First-principles data

Compound, Space group, System, Method, Remark, Result
N_Si substituent at a Si dangling-bond site with three C back-bonds near the SiO2/4H-SiC(11-20) interface, -, "0.8 Å from interface 2, 4H-SiC side", HSE06, one site in one model, "total spin moment in charge state 0 0.00 Bohr magnetons; d_min of the N atom (bond to C, q = 0) 1.539 angstrom; IAO partial charge on N (charge state 0) -0.27 e"
Ta4N3, I4/mmm, "H migration by the interstitial mechanism, no tunneling, in the slowest direction, along [001]", RPBE + harmonic transition-state theory on rescaled r2SCAN geometries and vibrations, not checked against measurements, "common logarithm of the diffusion constant in m² s⁻¹ at 100 °C -49.1; common logarithm of the diffusion constant in m² s⁻¹ at 400 °C -29.6; common logarithm of the diffusion constant in m² s⁻¹ at 800 °C -20.7; diffusion activation energy Q (from the slope of the Arrhenius plot at 400 °C) 3.23 eV; log10 D_0 (D_0 in m²/s, T = 400 °C) -5.5"
amorphous Si52N56H16 (a model of Si-rich SiN:H at 13 at.% H concentration), -, "reaction Si-Si + NH3 → Si-NH2 + H-Si of one molecule with one Si-Si bond, at one 2.37 Å bond picked as typical, with the attacked Si bonded to 2 N and 2 Si, and the leaving Si to 1 H, 2 N and 1 Si at angles of 100°, 114° and 119° to the bond", rev-vdW-DF2 on r2SCAN+rVV10 geometries, not checked against measurements; the glass is a bond-switching model, energy of the molecular precursor state relative to the gas-phase molecule plus the empty glass -0.55 eV
surface reaction CH3CH(CH3)OH* → CH3CH(CH3)O* + H* over Rh(111) in the presence of 1.9 adsorbed acac groups per nm², -, "1.57 nm² cell, acac: acetylacetonate", rev-vdW-DF2, "this method missed its lab check on clean surfaces' barriers; the barrier may be too high, as the path starts above the reactants' lowest state", E_a from the adsorbed reactant 1.12 eV
AlNb3, "Pm-3n, cubic", "free-standing (110) slab, 0.64 nm thick,, 7-atomic-layer slab, both surfaces Nb-terminated, unrelaxed spacing of 0.92 Å to the subsurface Al layer, T = 300 K, transport along [001]", PBEsol on rescaled r2SCAN geometries, not checked against measurements, conductance per unit width in the ballistic limit (Fermi energy shifted by -0.2 eV) 6.92 G₀/nm; conductance per unit width in the ballistic limit (Fermi energy shifted by -0.1 eV) 4.84 G₀/nm; conductance per unit width in the ballistic limit (Fermi energy shifted by +0.1 eV) 3.89 G₀/nm; conductance per unit width in the ballistic limit (Fermi energy shifted by +0.2 eV) 4.36 G₀/nm
"hydrogen-doped α-Ga2O3, R-3c, with H substituting for 1.04% of the O atoms (6.5×10²⁰ /cm³)", -, "periodic charge-neutral doping, pristine r2SCAN lattice constants, SOC not included", TASK on r2SCAN geometries, the same calculation in HSE06 missed its lab check, "electron optical mass parallel to c for the rigid-band host at equal carrier concentration 0.401 m_0; free-carrier optical mass for light polarized perpendicular to c (rigid-band host, equal electron concentration) 0.382 m_0"
AlRu, "Pm-3m, cubic", "Au diffusion via vacancies, from Au_Al plus V_Al, ground-state pair has Au moved to the Ru sublattice, rich-limit chemical potentials from the elements or vanishing vacancy formation energy, competing compounds neglected", RPBE on r2SCAN geometries, "the same calculation in r2SCAN missed its lab check; a structure wasn't relaxed in its final electronic state; the lowest pair isn't fully relaxed; a lower, disordered structure isn't counted; an upper bound; the vacancy wasn't relaxed in its final electronic state; diffusion in real samples may be far faster", diffusion activation energy at the equilibrium vacancy concentration under Ru-rich conditions 4.94 eV; diffusion activation energy at the equilibrium vacancy concentration under Al-rich conditions 6.21 eV
Sn substituting for Co at the Σ11 (113)[1-10] symmetric tilt grain boundary in fluorite CoSi2, -, "substituting for Co 3.6 Å from the boundary plane, one solute atom per 0.94 nm²", r²SCAN, not checked against measurements, ΔE_seg from a substitutional site in bulk CoSi2 (negative = attractive) 0.05 eV
Si-Si bond-breaking attack of HF2⁻(aq) on the Si(OH)3-SiH(SiH3)2 cluster model of silicon, -, "explicit solvation by 3 further H2O, 1 mol dm⁻³ etchant, by an associative mechanism", r2SCAN-D4/SMD//B3LYP-D4, this method missed its lab check, "ΔG‡(25 °C, largest rise from reactants or any earlier minimum) 44.9 kJ/mol; log10 of the per-bond transition state theory rate in s⁻¹ at 25 °C in 1 M etchant 4.9"
α-cristobalite SiO2(101) at a surface fluorine density of 4.9 nm⁻², -, "ligand transfer F* + SiF2Cl2 → Cl* + SiF3Cl, which hands Cl to a top Si atom (originally bonded to 3 O and 1 F), 1.63 nm² supercell", transition-state theory on ωB97M-V//r2SCAN+rVV10 with a CCSD(T) cluster correction, r2SCAN+rVV10 missed its lab check on barriers, "log10 of the pseudo-first-order rate constant in s⁻¹ per free site, from the gas at 1 Torr and 150 °C -22.3; log10 of the pseudo-first-order rate constant in s⁻¹ per free site, from the gas at 1 Torr and 250 °C -18.0; log10 of the pseudo-first-order rate constant in s⁻¹ per free site, from the gas at 1 Torr and 350 °C -15.0; log10 of the first-order rate constant in s⁻¹ for reaction of the adsorbed reactant at 150 °C -14.5; log10 of the first-order rate constant in s⁻¹ for reaction of the adsorbed reactant at 250 °C -9.6; log10 of the first-order rate constant in s⁻¹ for reaction of the adsorbed reactant at 350 °C -6.2"
cubic O3Y2, -, "Cl in an interstitial position (Cl_{i}), ground-state configuration along the migration path", r²SCAN, a rival form or path lies close; not checked against measurements, "V_rel (q = +1, E_F = VBM) 19.4 Å3; V_rel (q = +1, E_F = CBM) 23.7 Å3"
intermediate in the aqueous cleavage of the Si-O bond of Si(CH3)(OH)2-OSiH3 (a cluster model of a low-k organosilicate) by acetic acid, -, "3 further explicit waters, etchant at 1 mol/L, associative path; at this point: adduct", B3LYP-D4/C-PCM, -, internuclear distance of the scissile Si–O bond to the leaving group 1.944 angstrom
interstitial O at the Σ5 (310)[001] symmetric tilt grain boundary in fcc Cu, -, "one O atom per 0.20 nm² of boundary, pulled along its normal at 0 K with the lateral lattice held, 40-site bicrystal 3.6 Å across at its narrowest with boundaries 12 Å apart, strain counted from the clean bicrystal's length, tension positive", PBEsol, -, normal stress at 15.75% elongation 11.6 GPa; normal stress at 16.5% elongation 11.1 GPa; normal stress at 18% elongation 11.3 GPa; normal stress at 21% elongation 12.2 GPa
Si2W, "I4/mmm, tetragonal", substitutional W on the Si sublattice paired with a single Si vacancy, r2SCAN + transition-state theory with r2SCAN vibrations, this method missed its lab check on diffusion in compounds; a lower path may exist; uses lower magnetic states in which it wasn't relaxed, log10 of the defect diffusion coefficient along the c axis in cm²/s at 300 °C -32.0
Mo((CH3)3CN)2(N(CH3)2)2 adsorbed on Si-terminated tetragonal MoSi2(112) precovered with 2.4 N(CH3)2 per nm², -, 1.65 nm² cell, RPBE//rev-vdW-DF2, the same calculation in rev-vdW-DF2 missed its lab check on clean surfaces, chemisorption or physisorption energy (negative if bound) 1.95 eV
AlN, "P63mc, hexagonal", "periodically ordered alloy containing 1 B_Al per 2 Al lattice sites, wurtzite-derived AlBN2 supercell, neutral, Cm, B in whole (0001) planes, under (10-10)[-12-10] shear, other stress components fully relaxed", PBEsol, "the cell distorts with no load, and only one orientation of that was followed; B has broken a bond, so the cell is no longer wurtzite", Cauchy shear stress at 1.4% shear strain 1.23 GPa; Cauchy shear stress at 3.5% shear strain 2.83 GPa; Cauchy shear stress at 7% shear strain 4.79 GPa; Cauchy shear stress at 10.5% shear strain 5.91 GPa; Cauchy shear stress at 12.2% shear strain 6.15 GPa; Cauchy shear stress at 14% shear strain 6.19 GPa
the reaction RuCp(CO)2* → Ru(CO)2* + (Cp)* on Ru(10-15), -, -, harmonic transition-state theory on optB88-vdW//rev-vdW-DF2, "the same calculation in rev-vdW-DF2 missed its lab check on barriers; an adsorbate's ring lies on the surface, and has nearly left its metal", log10 of the forward rate constant in s⁻¹ at 200 °C 9.3; log10 of the forward rate constant in s⁻¹ at 300 °C 9.9; log10 of the forward rate constant in s⁻¹ at 400 °C 10.3
CuAu-I ordered As2GaIn, -, "Te–Zn defect pair (TeAs–ZnGa), In and Ga in alternate (001) planes (the real alloy is mostly random), charge 0, atom: Zn with 3 As at 2.43 to 2.44 Å and 1 Te at 2.74 Å, part of the defect", r2SCAN ΔSCF, "such values missed their lab check, which had only other elements; one k-point can split like atoms by about 0.3 eV", Zn 2p core-level binding energy shift relative to substitutional Zn on the Ga site in charge state -1 0.43 eV; initial-state contribution to the Zn 2p core-level shift relative to substitutional Zn on the Ga site in charge state -1 0.40 eV; final-state contribution to the Zn 2p core-level shift relative to Zn on the Ga site in charge state -1 0.03 eV
bare Al(111), -, "C atom (in C3H9Pt; bonded to 3 H and Pt; C-Pt 2.20 Å) of reacted Pt(MeCp)Me3 (split into C3H9Pt (on Al) and C6H7 (on Al)), coverage 0.91 per nm²", RPBE ΔSCF on r2SCAN+rVV10 geometries, "its lab check passed, but had no case like this; other products may be lower", C 1s core-level binding energy relative to E_F (calibrated against one experimental peak) 283.87 eV
a bilayer of WSSe (S-W-Se from the bottom) on WSSe (Se-W-S from the bottom) sliding from AbA BcB to AbA CaC stacking, -, "at +4% biaxial strain, sites lettered from the bottom, anions in capitals", LDA, not checked against measurements; the LDA lacks long-range dispersion, interlayer adhesion energy 13.07 meV Å⁻²
amorphous indium zinc oxide with an atomic In:Zn ratio of 1:5, -, "Zn atom (neighbours O at 1.94, 1.96, 1.96 and 2.11 Å; nearest metal Zn at 2.72 Å; 2.5 Å from the defect) at an O vacancy (charge +2; the missing O was bonded to 4 Zn; nearest metals Zn at 2.1 Å, Zn at 2.4 Å, Zn at 2.5 Å, Zn at 3.1 Å and Zn at 3.2 Å)", LAK ΔSCF on r2SCAN geometries, "not checked against measurements; a learned potential made the glass; includes a lasting rearrangement of the glass; without the cell's charged background, about 0.2 eV higher per unit of positive charge", ΔBE(Zn 2p) relative to the Zn mean in the defect-free film 0.32 eV
a Si dangling bond (backed by two Si and one O) near the interface of HfO2 on Si(001), -, "0.6 Å into the Si from interface 2, the lower (001) face of Si against HfO2, total charge 0, reaction: among the atoms of Si• + HF, a step that breaks Hf-F and O-Hf and forms Si-F", r2SCAN + transition-state theory with a kT/h prefactor, one path at one site in one model; a more direct path may be much lower; the reactants have a lower arrangement; not checked against measurements, "forward rate per second, log10, at T = 125 °C 6.2; forward rate per second, log10, at T = 400 °C 9.2"
intermediate of the gas-phase ligand exchange Cu(P(CH3)3)Cp + Al(CH3)3 → Cu(P(CH3)3)(CH3) + Al(CH3)2Cp, -, "in the singlet state, with the new bonds and those yet to be cleaved", ωB97X-D3(BJ), -, entropy relative to the separated reactants at 298 K and 1 bar -192.3 J/(mol K); Hirshfeld charge of the first reactant fragment 0.31 e
SiBr2Cl* → SiBr2* + Cl* on the Sc/Si-terminated ScSi(010) surface (lattice constants c < a < b), -, -, harmonic transition-state theory on rev-vdW-DF2, "this method missed its lab check on barriers; the barrier may be too low, as DFT didn't follow the whole path", "log10 of the forward rate constant in s⁻¹ at 200 °C 11.3; log10 of the forward rate constant in s⁻¹ at 300 °C 11.5; log10 of the forward rate constant in s⁻¹ at 400 °C 11.6; lg(k_rev/s⁻¹) at 300 °C, site-normalised, unit coverages 0.3"
parallel bilayer of MoGe2N4 in AbBcBbA AbBcBbA stacking, -, "stacking listed bottom to top, anions in uppercase", HSE06-D3(BJ) on r2SCAN+rVV10 geometries, "not checked against measurements; sensitive to the layer spacing, which this method didn't relax", energy relative to AbBcBbA BcCaCcB stacking 102.55 meV per unit cell
HfO4Si, "I41/amd, tetragonal", "substitutional Ti on the Hf site (TiHf), charge -1, spin 1/2, about D2d symmetry, nucleus: Ti with 8 O at 2.12 to 2.27 Å, part of the defect and with the most spin", PBEsol on HSE06 geometries, "transition-metal guests' couplings missed their lab check; the orbital term is left out, and may be large", dipolar hyperfine constant T for ⁴⁷Ti (A∥ = a_iso + 2T) 17.3 MHz
amorphous 1:2:1 indium-gallium-zinc oxide, -, "O atom (bonded to 2 In and 1 Zn; 2.53 Å from the defect) at interstitial H (charge +1; as a hydroxyl; nearest metals Zn at 2.4 Å, Ga at 2.4 Å, In at 2.6 Å, In at 2.6 Å and In at 2.7 Å)", LAK on r2SCAN geometries, such values missed their lab check; a learned potential made the glass, ¹⁷O quadrupolar coupling constant C_Q 4.25 MHz
monoclinic (P21/c) Hf0.5Zr0.5O2 with Ba on 3.12% of the cation sites and Ta on 6.25% of the cation sites, -, "stress-free, one quasi-random Zr15Hf14Ta2BaO64 cell", PBEsol, -, "direction-averaged clamped-strain static permittivity 20.7; smallest eigenvalue of the static ε_r tensor at zero strain change 16.6; intermediate principal static κ at fixed strain 21.8; largest principal low-frequency dielectric constant, clamped (fixed strain) 23.8"
MgO, -, "B–Ga defect pair (BMg–GaMg), charge +1, spin 1/2, about Cs symmetry, nucleus: B with 3 O at 1.53 Å and 3 Mg at 2.53 Å, part of the defect and with the most spin", HSE06, this charge is never the stable one; in a test radical the isotropic part was over 25% off the all-electron value, ¹¹B isotropic HFCC 646 MHz; ¹¹B anisotropic hyperfine constant b (A∥ = a + 2b) 37.9 MHz
amorphous indium gallium oxide with an atomic In:Ga ratio of 2:1, -, "Ga atom (bonded to 5 O; 3.47 Å from the defect) at an O vacancy (charge +2; the missing O was bonded to 2 In and 1 Ga; nearest metals Ga at 2.6 Å, In at 2.6 Å, In at 2.8 Å, In at 3.2 Å and In at 3.4 Å)", LAK on r2SCAN geometries, such values missed their lab check; a learned potential made the glass; includes a lasting rearrangement of the glass, C_Q(⁷¹Ga) -13.7 MHz
β-Ga2O3, C2/m, "vacancy of Ga next to interstitial H, on the Ga site with 4 O neighbours at a mean 1.84 Å, net spin 2 μB at charge +2 and 1 μB at charge +1", HSE06 + one-dimensional multiphonon theory, "the same atoms are lower as another defect; the carrier changes its orbital on the way; one vibration describes it poorly; from an extrapolated curve; other routes probably dominate; such values missed their lab check badly, and real capture can be far faster", "electron-capture cross section of the +2 charge state at 300 K, direct multiphonon process 3.4e-16 cm²; electron-capture cross section of the +2 charge state at 150 K, direct multiphonon process 3.3e-16 cm²; electron-capture cross section of the +2 charge state at 450 K, direct multiphonon process 3.3e-16 cm²; direct multiphonon rate coefficient for electron capture at T = 300 K into the defect with initial charge q = +2 7.6e-09 cm³/s; apparent activation energy for thermally activated electron capture, from σ_n(T) near 300 K, capture at charge +2 0.00 eV"
amorphous In-Ga-Zn oxide (In:Ga:Zn = 2:1:3), -, "Zn atom (bonded to 4 O; to 5 O without the defect; 2.41 Å from the defect) at an O vacancy (charge 0; the missing O was bonded to 3 In and 1 Zn; nearest metals In at 2.2 Å, In at 2.3 Å, Zn at 2.4 Å, Zn at 3.2 Å and Zn at 3.2 Å)", r²SCAN, such values missed their lab check; a learned potential made the glass; it may ionize in a larger cell; includes a lasting rearrangement of the glass, C_Q(⁶⁷Zn) 19.8 MHz; EFG tensor asymmetry 0.77